3R-InCuO2, electrons in the conduction band / r2SCAN + spin-orbit coupling (remark: The undoped crystal's own electrons and holes change the coefficient by 10 μV/K or more up to 10¹⁸ per cm³ at 600 K and up to 10¹⁹ at 900 K, and the second set's often at heavier doping and lower temperature too. Those values hang on the gap, and on giving electrons and holes the same relaxation time. r2SCAN usually makes a gap too narrow. HSE06 gives these bands a gap of 1.68 eV) / Seebeck coefficient at 600 K and a carrier concentration of 1e+18 cm⁻³: -452 μV K⁻¹ / Seebeck coefficient at 600 K and a carrier concentration of 1e+19 cm⁻³: -301 μV K⁻¹ / Seebeck coefficient at 600 K and a carrier concentration of 1e+20 cm⁻³: -126 μV K⁻¹
ordered Hg0.5Cd0.5Te0.5S0.5 [R3m], electrons in the conduction band / r2SCAN + spin-orbit coupling (remark: The undoped crystal's own electrons and holes change the coefficient by 10 μV/K or more up to 10¹⁹ per cm³ at 300 K, up to 10¹⁹ at 600 K and up to 10¹⁹ at 900 K, and the second set's often at heavier doping and lower temperature too. Those values hang on the gap, and on giving electrons and holes the same relaxation time. r2SCAN can close a real gap. HSE06 gives these bands a gap of 0.04 eV) / Seebeck coefficient at 600 K and a carrier concentration of 1e+18 cm⁻³: -13 μV K⁻¹ / Seebeck coefficient at 600 K and a carrier concentration of 1e+19 cm⁻³: -68 μV K⁻¹ / Seebeck coefficient at 600 K and a carrier concentration of 1e+20 cm⁻³: -59 μV K⁻¹
K2B6H6 [Fm-3m], electrons in the conduction band / HSE06 + spin-orbit coupling / Seebeck coefficient at 600 K and a carrier concentration of 1e+18 cm⁻³: -729 μV K⁻¹ / Seebeck coefficient at 600 K and a carrier concentration of 1e+19 cm⁻³: -531 μV K⁻¹ / Seebeck coefficient at 600 K and a carrier concentration of 1e+20 cm⁻³: -337 μV K⁻¹ / Seebeck coefficient at 600 K and a carrier concentration of 1e+21 cm⁻³: -175 μV K⁻¹
ScKO2 [R-3m], electrons in the conduction band / HSE06 + spin-orbit coupling / Seebeck coefficient at 600 K and a carrier concentration of 1e+18 cm⁻³: -654 μV K⁻¹ / Seebeck coefficient at 600 K and a carrier concentration of 1e+19 cm⁻³: -456 μV K⁻¹ / Seebeck coefficient at 600 K and a carrier concentration of 1e+20 cm⁻³: -262 μV K⁻¹ / Seebeck coefficient at 600 K and a carrier concentration of 1e+21 cm⁻³: -98 μV K⁻¹